First-principles data

Q: What does MACE-MPA-0 (machine-learned potential) give for Pd2In3 (space group P-3m1, No. 164) (-1.2% uniaxial strain along [0001])?
A: The volume is 20.5 Å³ per atom.

Task: estimate the DFT-PBEsol result for Ni4BP (space group P4/mmm).
Answer: volume 10.4 Å³ per atom

Task: estimate the PET-MAD-S 1.6 (machine-learned potential) result for Pb4SnS4Se (space group R-3m) (-1% biaxial strain in the (0001) plane).
Answer: volume 26.7 Å³ per atom

Task: estimate the DFT (LDA) result for Rb3ClBr2 (space group P-3m1, No. 164) (at 0.5 GPa).
Answer: volume 34.7 Å³ per atom

Task: estimate the DFT (r2SCAN) result for BeAg2GeTe4 (space group I-42m, No. 121).
Answer: volume 28.9 Å³ per atom

Q: What does DFT (r2SCAN) give for ZrTiGeSi3 (space group C2, No. 5)?
A: The volume is 15.8 Å³ per atom.

Q: What does DFT-PBEsol give for Zr3Rh2Cu (space group P4/mmm)?
A: The volume is 17.1 Å³ per atom.

Task: estimate the DFT-PBEsol result for Mg6NiPtPd4 (space group I4/mmm) (-1.6% uniaxial strain along [001]).
Answer: volume 15.1 Å³ per atom